Simulation summary

Compound; Space group; Case; Theory; Remark; Result
monoclinic NbLuO₄; P2/c; Co atom occupying a Nb lattice site (Co_Nb), in the growth that favours it most; r²SCAN with HSE06 band edges; further charges may be stable; "defect formation energy ΔHD,q (q = +1, EF = EV) 1.36 eV; defect formation energy ΔHD,q (q = 0, EF = EV) 2.44 eV; defect formation energy ΔHD,q (q = -1, EF = EV) 4.20 eV; defect formation energy ΔHD,q (q = -2, EF = EV) 6.59 eV; defect formation energy ΔHD,q (q = -3, EF = EV) 10.10 eV"
aragonite-type PrBO₃; -; Tm atom occupying a Pr lattice site (Tm_Pr), in the growth that favours it most; r²SCAN with HSE06 band edges; -; "defect formation energy ΔHD,q (q = +1, EF = EV) -0.13 eV; defect formation energy ΔHD,q (q = 0, EF = EV) 0.70 eV"
W2O3(PO4)2; Pnma; Nb on W's site, site 4c at 0.2 0.25 0.6, in the growth that favours it most; r²SCAN with HSE06 band edges; -; "defect formation energy ΔHD,q (q = +2, EF = EV) -0.18 eV; defect formation energy ΔHD,q (q = 0, EF = EV) 2.16 eV; defect formation energy ΔHD,q (q = -1, EF = EV) 3.71 eV"
orthorhombic AuAgBa₄O₆; Cmcm; antisite Ba on the Au sublattice (Ba_Au), in the growth that favours it most; r²SCAN with HSE06 band edges; further charges may be stable; "defect formation energy ΔHD,q (q = 0, EF = EV) 2.71 eV; defect formation energy ΔHD,q (q = -1, EF = EV) 3.77 eV"